Calculations on B out-diffusion at the Ni/Si-terminated NiSi(111) surface (axes b < a < c, 1.3 B atoms/nm², from its most stable site 2.15 to 4.3 Å deep to that up to 2.15 Å deep) with RPBE on rescaled rev-vdW-DF2 geometries (remark: not checked against measurements; the saddle leads to a state with a displaced host atom) yield a zero-point-exclusive overall barrier height of 0.39 eV. With r²SCAN, we obtain for an O atom (bonded to 1 In and 3 Zn; 2.74 Å from the defect) at interstitial H (charge +1; as a hydroxyl; nearest metals Zn at 2.3 Å, In at 2.6 Å, In at 2.7 Å, In at 2.8 Å and In at 2.9 Å) in amorphous In-Ga-Zn oxide (In:Ga:Zn = 5:1:3) (remark: such values missed their lab check; a learned potential made the glass) a C_Q (e²qQ/h) of ¹⁷O of -1.90 MHz and an EFG asymmetry parameter η of 0.52. With r2SCAN+rVV10, we obtain for the reaction Al* + 3 F* + 3 Hacac(g) → Al(acac)3(g) + 3 HF(g) at the added Al atom (originally bonded to 5 F) on α-AlF$_3$(01$\bar{1}$2) + 1 AlF$_3$ (lateral cell area of 1.92 nm²) (remark: this method missed its lab check on which materials etch) an overall energy of reaction per atom etched of 2.30 eV. With RPBE//rev-vdW-DF2, we obtain for SiF3N(CH3)2 adsorbed on Si-terminated NbSi2(10-12) (remark: the same calculation in rev-vdW-DF2 missed its lab check) a surface binding energy of the adsorbate, E$_b$ (negative if bound) of 0.30 eV and a ΔE$_{form}$ against gas-phase CH$_4$, NH$_3$, SiH$_4$, HF and H$_2$ of -1.34 eV. With transition-state theory with Eckart tunneling on PBE0-D3(BJ)//ωB97X-D3(BJ), we obtain for the gas-phase abstraction pathway from SiBr$_4$ + SiH$_3$ to SiBr$_3$ + SiH$_3$Br a log10 k$_{HPL}$ at 100 °C (k in cm³/molecule/s) of -15.4, a log10 k$_{HPL}$ at 200 °C (k in cm³/molecule/s) of -14.9, a log10 k$_{HPL}$ at 300 °C (k in cm³/molecule/s) of -14.6 and a log10 k$_{HPL}$ at 400 °C (k in cm³/molecule/s) of -14.3. Calculations on C on O's site in α-Al2O3 (R-3c) (in its lowest form at each charge) with HSE (remark: the supercell may bias an open shell's anisotropy; not checked against measurements) yield a (-1/-2) charge transition level above the VBM at -1.5% hydrostatic volume change of 5.526 eV, a (-1/-2) charge transition level above the VBM at +1.5% hydrostatic volume change of 5.274 eV, an ε(-1/-2) − E$_{VBM}$ at -2% biaxial (001) strain of 5.556 eV, an ε(-1/-2) − E$_{VBM}$ at +2% biaxial (001) strain of 5.022 eV, a CTL (-1/-2) from the valence band edge at -1% strain, [100] uniaxial loading, most favourable orientation of 5.405 eV and a CTL (-1/-2) from the valence band edge at +1% strain, [100] uniaxial loading, most favourable orientation of 5.316 eV. With HSE06-D3(BJ)//r2SCAN+rVV10, we obtain for the reaction H* + H* → H2(g) (recombinative desorption) at an adatom and the nearest rest atom (Ge-H and Ge-H) on otherwise clean adatom-terminated Si(111)(2×2) (1.54 nm² slab cell) (remark: not checked against measurements) an E$_{rxn}$ to fully separated products of 0.96 eV and a surface reaction energy excluding product desorption of 1.16 eV. Calculations on Y substituting for Hf paired with an O vacancy at the 180° domain wall on (100) in polar orthorhombic (Pca2₁) Hf$_{0.5}$Zr$_{0.5}$O$_2$ (tetragonal mode changes sign, polar-layer registry maintained, [001] cation ordering in alternating layers, defect charge +1, coordinates (0, 0, 0) and (0.25, -0.25, 0.25) referred to the paraelectric parent cell, 3-fold coordinated oxygen position, one complex in 51 Å² of wall) with HSE06 on r2SCAN+rVV10 geometries (remark: not checked against measurements; uncorrected for its images' field, which can attract the wall) yield an abs(ΔE) between the two domains of 0.006 eV. Calculations on polar orthorhombic (space group No. 29) ZrO$_2$ co-substituted with La (6.25% of cation sites) and Si (3.12% of cation sites) plus compensating O-site vacancies (1.56% of O sites) (zero stress, one Zr$_{29}$La$_2$SiO$_{63}$ special quasirandom structure (SQS)) with r2SCAN+rVV10 yield a one third of the trace of the static dielectric tensor at fixed strain of 30.9, a long-axis (a) static dielectric constant, strain-clamped of 26.6, a strain-clamped static dielectric constant ε$_{bb}$ of 29.6 and a clamped static relative permittivity along the polar axis c of 36.5. With rev-vdW-DF2, we obtain for Si$_3$H$_8$ on the Si-terminated (10$\bar{1}$2) surface of TaSi$_2$ precovered with 6.5 I/nm² (simulation cell of 1.53 nm² in the surface plane) (remark: this method missed its lab check on clean surfaces; the surface itself rearranges; an adsorbed state may be short-lived; it may split as it lands; the search may have missed a lower arrangement of the layer; it binds differently on the clean surface) a change in adsorption energy relative to the clean surface (positive = weaker binding) of 0.68 eV. With r2SCAN-D4//ωB97X-D3(BJ), we obtain for the gas-phase oxidative addition Ir(C2H4)(acac) + Si2H6 → Ir(C2H4)(SiH3)2(acac) (acac: acetylacetonate) (remark: the same calculation in ωB97M-V missed its lab check on transition metals' reaction enthalpies; the bond is only partly broken in the product) a ΔH$_{rxn}$ at 298 K of -283.6 kJ mol⁻¹. With rev-vdW-DF2, we obtain for an antiparallel bilayer of PtS2 on GaS in AbbA CbA stacking (sites lettered from the bottom, anions in capitals, strained to a common lattice) (remark: not checked against measurements) an electrostatic potential of the top vacuum region relative to the bottom one of -223.9 mV, an ω$_{shear}$ (rigid layers) of 19.9 cm⁻¹ and a rigid-layer breathing mode frequency of 27.7 cm⁻¹. Calculations on Al on Si's site in a stack of amorphous SiO$_2$ between Ru(0001) electrodes with 1.1 more O per nm² (2.6 Å from the electrode's outer plane at interface 1, at a site bonded to 4 O, 10.5×10¹³ per cm²) with r²SCAN (remark: one site in one model) yield an electron transfer to the electrode from the defect (QTAIM/Bader), number of electrons of -0.46, a nearest-neighbour distance of the Al atom (Al–O) of 1.7 Å and a Bader partial charge of Al of 2.59 e. Calculations on the reaction SiOC(CH3)(CHC(CH3)(O))* → acac* + Si* on Mo(321) (acac: acetylacetonate) with RPBE//rev-vdW-DF2 (remark: not checked against measurements) yield a reaction energy for separately adsorbed reactants and products of -0.59 eV. With r²SCAN, we obtain for Zn-doped rocksalt AlN with 12.5% cation substitution and charge-compensating vacancies on 4.17% of the nitrogen sites (zero stress, one Al$_{42}$Zn$_6$N$_{46}$ special quasirandom structure (SQS)) (remark: the same calculation in HSE06 missed its lab check) a calculated energy band gap (counting any defect levels) of 1.06 eV. With ωB97M-V/C-PCM//B3LYP-D4, we obtain for the aqueous SiH$_3$-GeH$_3$ + F⁻ reaction (Si–Ge cleavage, SiGe cluster model) (3 additional explicit H₂O, etchant at 1 mol L⁻¹, associative reaction path) (remark: this method missed its lab check; the change with temperature is unreliable; ωB97M-V's barriers for Ge and SiGe are far above those from measured etch rates) a log10(k$_{Eyring}$/s⁻¹) per bond at 80 °C with 1 mol/L etchant of 2.5. Calculations on the gas-phase reaction ScCl3 + H2O → ScCl2(OH) + HCl with transition-state theory on ωB97M(2)//ωB97M-V (remark: not checked against measurements; the saddle lies below the separated products; the reactants first form a complex; a lower saddle may have been missed; the barrier from the reactants' complex may be much higher) yield a log10 of the pseudo-first-order rate constant in s⁻¹ at 100 Pa of co-reactant and 200 °C of 5.0, a log10 of the pseudo-first-order rate constant in s⁻¹ at 100 Pa of co-reactant and 300 °C of 5.5 and a log10 of the pseudo-first-order rate constant in s⁻¹ at 100 Pa of co-reactant and 400 °C of 5.7. With GGA-PBEsol, we obtain for wurtzite Al0.75Sc0.25N with Si on 18.8% of the cation sites and compensating vacancies on 6.25% of the cation sites (stress-free, one quasi-random Al24Sc12Si9N48 cell) a static k value perpendicular to the c-axis at fixed strain of 10.02 and a κ$_{33}$ (static, fixed strain) of 17.03. With r2SCAN+rVV10, we obtain for the etch step *HfF5 + *O + HF(g) + H2O(g) → *HfF5-F + *O-H + H2O(g) (HF splitting its H-F bond over HfF5 and O, with H2O as the proton's relay) on amorphous HfO2 with 6.7 F per nm² (at a site where one Hf atom starts bonded to F at 1.89, F at 2.06, F at 2.09, F at 2.15, F at 2.16, O at 1.96 Å, 1.19 nm² cell) (remark: one patch of a glass that a learned potential made; one site of one small amorphous model; the surface is metastable, as it has a lower form) a r(Hf–F) for the newly formed bond, product of 1.93 Å and a r(O–H) for the newly formed bond, product of 0.97 Å. Calculations on the isolated neutral Sc–Te diatomic system (lowest-energy state found, zero impact parameter, as a function of c.m. collision energy) with scalar-relativistic CCSD(T) (remark: not checked against measurements) yield a minimum interatomic separation R$_{min}$ in a collision at 1000 eV of 0.609 Å and a minimum interatomic separation R$_{min}$ in a collision at 3000 eV of 0.4203 Å. Calculations on an O atom (neighbours Zn at 1.95 Å (which has 5 O), Zn at 2.10 Å (5 O), Zn at 2.11 Å (5 O), In at 2.22 Å (6 O)) in amorphous InGaZnO_x (In/Ga/Zn molar ratio 2/1/2) (pristine, quenched model 3, 1 eV broadening, energies calibrated against the measured ZnO peak) with LAK with a full core hole on r2SCAN geometries (remark: such values missed their lab check; a learned potential made the glass) yield an oxygen K-edge photoabsorption onset (defined by σ reaching 0.25 Mb) of 531.58 eV, a center of gravity of the O K-edge absorption from 528 to 548 eV of 538.39 eV, an energy position of peak 1 of 3 in the O K-edge X-ray absorption near-edge structure of 533.7 eV, an energy of the 2nd of 3 peaks in the O K-edge XANES of 538.0 eV and an energy of the 3rd of 3 absorption maxima at the oxygen K edge of 543.7 eV. Calculations on the gas-phase reaction Al(vinyl)Cl2 → AlCl2 + vinyl with a collision-limit estimate on ωB97M-V//PBE0-D3(BJ) (remark: not checked against measurements) yield a log₁₀ of the upper-bound high-pressure-limit rate coefficient in s⁻¹ at 200 °C of -24.2, a log₁₀ of the upper-bound high-pressure-limit rate coefficient in s⁻¹ at 300 °C of -16.7 and a log₁₀ of the upper-bound high-pressure-limit rate coefficient in s⁻¹ at 400 °C of -11.4. Calculations on wurtzite GaN doped with 8.33% Y on the cation sites (uniform switching path through layered-hexagonal, (0001) film, ε$_{biax}$ = -2%, one quasirandom Ga$_{44}$Y$_4$N$_{48}$ cell) with r2SCAN+rVV10 (remark: this method missed its lab check; real films switch at far lower fields) yield a forward intrinsic coercive field (maximum-slope estimate from the switching path) of 49.7 MV/cm and an intrinsic coercive field for backward switching, from the steepest slope of the energy path of 49.4 MV/cm. Calculations on an ordered monolayer of the thiol C2H6S (R-SH → RS* + H*, R = ethyl, H* on a surface anion) on bare m-ZrO$_2$($\bar{1}$11) surface (4.51 molecules/nm², 2 per cell) with rev-vdW-DF2 (remark: protons moved, so the layer isn't quite the equation's product) yield an average number of bonds to the surface of 1.5 per molecule and an average distance from the adsorbate's S to the surface Zr atoms it is bonded to of 2.81 Å.